According to r2SCAN+rVV10, polar orthorhombic (Pca21) ZrO2 with Y on 12.5% of the cation sites and compensating vacancies on 3.12% of the O sites, with the dopants filling adjacent cation planes in turn, normal to the polar phase's b axis (fully relaxed Zr28Y4O62 supercell) (remark: not checked against measurements; the polar phase is strongly distorted) has a Hill average of the bulk modulus, K_H of 203 GPa and a Hill-averaged shear modulus of 88 GPa.
According to r2SCAN meta-GGA, gallium- and scandium-doped Pca2_1 ZrO2 with the two dopants on 6.25% and 6.25% of the cation sites respectively and 3.12% of the O sites vacant for charge compensation (stress-free, Zr28Ga2Sc2O62 SQS supercell, one configuration) (remark: not checked against measurements; the polar phase is strongly distorted; uncertain, as one strain is very soft) has a Hill average of the bulk modulus, K_H of 188 GPa and a Hill-averaged shear modulus of 73 GPa.
At the DFT (PBEsol) level, polar orthorhombic (Pca21) HfO2 with Ce on 6.25% of the cation sites, with the dopants filling adjacent cation planes in turn, normal to the polar phase's b axis (stress-free, Hf30Ce2O64 cell) (remark: not checked against measurements) shows a Hill average of the bulk modulus, K_H of 216 GPa and a Hill-averaged shear modulus of 108 GPa.
According to r2SCAN+rVV10, the P21/c monoclinic phase of HfO2 with La dopants on 12.5% of cation sites and Nb co-dopants on 12.5% (stress-free, Hf24La4Nb4O64 SQS supercell, one configuration) (remark: not checked against measurements) has a Hill average of the bulk modulus, K_H of 193 GPa and a Hill-averaged shear modulus of 57 GPa.
According to r2SCAN+rVV10, scandium-doped Hf0.25Zr0.75O2 in the polar Pca2_1 phase, Sc on 6.25% of cation sites with compensating V_O on 1.56% of O sites (stress-free, Zr23Hf7Sc2O63 SQS supercell, one configuration) (remark: not checked against measurements) has a Hill average of the bulk modulus, K_H of 213 GPa and a Hill-averaged shear modulus of 105 GPa.
At the DFT (PBEsol) level, the polar Pca2₁ phase of Hf0.5Zr0.5O2 with 12.5 cat.% Sc and 12.5 cat.% Ta (stress-free, Hf12Zr12Sc4Ta4O64 SQS supercell, one configuration) (remark: not checked against measurements) shows a Hill average of the bulk modulus, K_H of 204 GPa and a Hill-averaged shear modulus of 106 GPa.
According to DFT-LDA, the polar Pca2₁ phase of HfO2 with 3.12 cat.% Al and 3.12 cat.% V (stress-free, Hf30AlVO64 SQS supercell, one configuration) (remark: not checked against measurements) has a Hill average of the bulk modulus, K_H of 209 GPa and a Hill-averaged shear modulus of 108 GPa.
According to DFT-LDA, polar orthorhombic (Pca21) ZrO2 with La on 12.5% of the cation sites and compensating vacancies on 3.12% of the O sites, with the dopants filling adjacent cation planes in turn, normal to the polar phase's b axis (fully relaxed Zr28La4O62 supercell) (remark: not checked against measurements) has a Hill average of the bulk modulus, K_H of 198 GPa and a Hill-averaged shear modulus of 78 GPa.
At the r2SCAN+rVV10 level, yttrium- and titanium-doped Pca2_1 Hf0.5Zr0.5O2 with the two dopants on 12.5% and 6.25% of the cation sites respectively and 3.12% of the O sites vacant for charge compensation (stress-free, Hf13Zr13Y4Ti2O62 SQS supercell, one configuration) (remark: not checked against measurements) shows a Hill average of the bulk modulus, K_H of 211 GPa and a Hill-averaged shear modulus of 91 GPa.
At the DFT-LDA level, the polar Pca2₁ phase of HfO2 with 3.12 cat.% Sc and 3.12 cat.% Ta (stress-free, Hf30ScTaO64 SQS supercell, one configuration) (remark: not checked against measurements) shows a Hill average of the bulk modulus, K_H of 237 GPa and a Hill-averaged shear modulus of 120 GPa.
At the HSE06 hybrid DFT level, yttrium- and gallium-doped Pca2_1 ZrO2 with the two dopants on 3.12% and 3.12% of the cation sites respectively and 1.56% of the O sites vacant for charge compensation (stress-free, Zr30YGaO63 SQS supercell, one configuration) (remark: not checked against measurements) shows a Hill average of the bulk modulus, K_H of 201 GPa and a Hill-averaged shear modulus of 97 GPa.
According to r2SCAN meta-GGA, the polar Pca2₁ phase of HfO2 with 6.25 cat.% Y and 6.25 cat.% Nb (stress-free, Hf28Y2Nb2O64 SQS supercell, one configuration) (remark: not checked against measurements) has a Hill average of the bulk modulus, K_H of 211 GPa and a Hill-averaged shear modulus of 112 GPa.
At the DFT (PBEsol) level, polar Pca2₁ ZrO2 with cation-site Nb and anion-site N fractions of 6.25% and 3.12% respectively (stress-free, Zr30Nb2O62N2 SQS supercell, one configuration) (remark: not checked against measurements) shows a Hill average of the bulk modulus, K_H of 205 GPa and a Hill-averaged shear modulus of 103 GPa.
According to DFT (PBEsol), the polar Pca2₁ phase of ZrO2 with 3.12 cat.% Ca and 6.25 cat.% Nb (stress-free, Zr29Nb2CaO64 SQS supercell, one configuration) (remark: not checked against measurements) has a Hill average of the bulk modulus, K_H of 200 GPa and a Hill-averaged shear modulus of 100 GPa.
According to HSE06 hybrid DFT, polar orthorhombic (Pca21) Hf0.5Zr0.5O2 with Y on 6.25% of the cation sites, compensating vacancies on 1.56% of the O sites and uncompensated vacancies on 1.56% of the O sites (stress-free, one quasi-random Hf15Zr15Y2O62 cell) (remark: not checked against measurements) has a Hill average of the bulk modulus, K_H of 205 GPa and a Hill-averaged shear modulus of 101 GPa.
According to r2SCAN+rVV10, gadolinium- and germanium-doped Pca2_1 ZrO2 with the two dopants on 12.5% and 6.25% of the cation sites respectively and 3.12% of the O sites vacant for charge compensation (stress-free, Zr26Gd4Ge2O62 SQS supercell, one configuration) (remark: not checked against measurements; the polar phase is strongly distorted) has a Hill average of the bulk modulus, K_H of 185 GPa and a Hill-averaged shear modulus of 81 GPa.
At the DFT-LDA level, polar orthorhombic (Pca21) ZrO2 with La on 3.12% of the cation sites, Y on 3.12% of the cation sites and compensating vacancies on 1.56% of the O sites (stress-free, one quasi-random Zr30LaYO63 cell) (remark: not checked against measurements) shows a Hill average of the bulk modulus, K_H of 211 GPa and a Hill-averaged shear modulus of 101 GPa.
According to r2SCAN+rVV10, Al,Gd-codoped m-ZrO2 (P21/c), 6.25% Al and 6.25% Gd per cation site, compensating V_O on 3.12% of O sites (stress-free, Zr28Al2Gd2O62 SQS supercell, one configuration) (remark: not checked against measurements) has a Hill average of the bulk modulus, K_H of 147 GPa and a Hill-averaged shear modulus of 81 GPa.
According to DFT-LDA, polar orthorhombic (Pca21) ZrO2 with La on 6.25% of the cation sites, Ge on 3.12% of the cation sites and compensating vacancies on 1.56% of the O sites (stress-free, one quasi-random Zr29La2GeO63 cell) (remark: not checked against measurements; uncertain, as one strain is very soft) has a Hill average of the bulk modulus, K_H of 212 GPa and a Hill-averaged shear modulus of 84 GPa.
At the DFT-LDA level, vacancy-compensated, anion-doped Pca2₁ ZrO2 with N on 3.12% of anion sites and 1.56% of O sites empty (fully relaxed Zr32O61N2 supercell) (remark: not checked against measurements) shows a Hill average of the bulk modulus, K_H of 228 GPa and a Hill-averaged shear modulus of 105 GPa.
According to HSE06 hybrid DFT, polar orthorhombic (Pca21) Hf0.5Zr0.5O2 with Pb on 3.12% of the cation sites and compensating vacancies on 1.56% of the O sites (stress-free, one quasi-random Zr16Hf15PbO63 cell) (remark: not checked against measurements) has a Hill average of the bulk modulus, K_H of 200 GPa and a Hill-averaged shear modulus of 106 GPa.
At the r2SCAN+rVV10 level, P21/c Hf0.5Zr0.5O2 with 6.25% of the cations replaced by Lu, charge-balanced by O vacancies at 1.56% site concentration (stress-free, Hf15Zr15Lu2O63 SQS supercell, one configuration) (remark: not checked against measurements) shows a Hill average of the bulk modulus, K_H of 187 GPa and a Hill-averaged shear modulus of 94 GPa.
According to DFT-LDA, the polar Pca2₁ phase of HfO2 with 3.12 cat.% Y and 3.12 cat.% Ta (stress-free, Hf30YTaO64 SQS supercell, one configuration) (remark: not checked against measurements) has a Hill average of the bulk modulus, K_H of 236 GPa and a Hill-averaged shear modulus of 119 GPa.
According to HSE06 hybrid DFT, polar orthorhombic (Pca21) ZrO2 with La on 12.5% of the cation sites, Ge on 6.25% of the cation sites and compensating vacancies on 3.12% of the O sites (stress-free, one quasi-random Zr26La4Ge2O62 cell) (remark: not checked against measurements; the polar phase is strongly distorted; a more distorted form of the stress-free polar phase is lower) has a Hill average of the bulk modulus, K_H of 162 GPa and a Hill-averaged shear modulus of 71 GPa.
At the r2SCAN meta-GGA level, polar orthorhombic (Pca21) ZrO2 with Nd on 6.25% of the cation sites and compensating vacancies on 1.56% of the O sites (stress-free, one quasi-random Zr30Nd2O63 cell) (remark: not checked against measurements) shows a Hill average of the bulk modulus, K_H of 192 GPa and a Hill-averaged shear modulus of 95 GPa.
According to r2SCAN+rVV10, tetragonal (P42/nmc) ZrO2 co-doped with 3.12 at.% Sc and 3.12 at.% Nb (cation basis) (stress-free, Zr30ScNbO64 SQS supercell, one configuration) (remark: not checked against measurements) has a Hill average of the bulk modulus, K_H of 193 GPa and a Hill-averaged shear modulus of 73 GPa.
At the r2SCAN+rVV10 level, P21/c Hf0.5Zr0.5O2 with 18.8% of the cations replaced by Yb, charge-balanced by O vacancies at 4.69% site concentration (stress-free, Hf13Zr13Yb6O61 SQS supercell, one configuration) (remark: not checked against measurements; the monoclinic phase is strongly distorted) shows a Hill average of the bulk modulus, K_H of 185 GPa and a Hill-averaged shear modulus of 82 GPa.
According to r2SCAN meta-GGA, yttrium- and germanium-doped Pca2_1 Hf0.5Zr0.5O2 with the two dopants on 6.25% and 3.12% of the cation sites respectively and 1.56% of the O sites vacant for charge compensation (stress-free, Zr15Hf14Y2GeO63 SQS supercell, one configuration) (remark: not checked against measurements) has a Hill average of the bulk modulus, K_H of 198 GPa and a Hill-averaged shear modulus of 94 GPa.
At the DFT-LDA level, the polar Pca2₁ phase of HfO2 with 12.5 cat.% Al and 12.5 cat.% Nb (stress-free, Hf24Al4Nb4O64 SQS supercell, one configuration) (remark: not checked against measurements; uncertain, as one strain is very soft) shows a Hill average of the bulk modulus, K_H of 188 GPa and a Hill-averaged shear modulus of 97 GPa.
According to HSE06 hybrid DFT, the polar Pca2₁ phase of ZrO2 with 3.12 cat.% Gd and 3.12 cat.% Ta (stress-free, Zr30GdTaO64 SQS supercell, one configuration) (remark: not checked against measurements) has a Hill average of the bulk modulus, K_H of 203 GPa and a Hill-averaged shear modulus of 106 GPa.
According to r2SCAN+rVV10, P21/c HfO2 with 18.8% of the cations replaced by Sb, charge-balanced by O vacancies at 4.69% site concentration (stress-free, Hf26Sb6O61 SQS supercell, one configuration) (remark: not checked against measurements) has a Hill average of the bulk modulus, K_H of 175 GPa and a Hill-averaged shear modulus of 77 GPa.
According to r2SCAN+rVV10, the polar Pca2₁ phase of HfO2 with 12.5 cat.% In and 12.5 cat.% Nb (stress-free, Hf24In4Nb4O64 SQS supercell, one configuration) (remark: not checked against measurements) has a Hill average of the bulk modulus, K_H of 203 GPa and a Hill-averaged shear modulus of 110 GPa.